DFT results

tetragonal TaPd4Au4 (space group I4/mmm) was studied in r²SCAN, where its zz component of the Ta electric-field-gradient tensor in its principal axis system equals -3.35 ×10²¹ V/m², its Ta-site field-gradient asymmetry parameter equals 0.00, its Ta NQCC (absolute value) equals 257 MHz, its Ta NQR frequency ν_NQR (highest line) equals 55.0 MHz, its zz component of the Pd electric-field-gradient tensor in its principal axis system equals -7.09 ×10²¹ V/m² and its Pd-site field-gradient asymmetry parameter equals 0.40.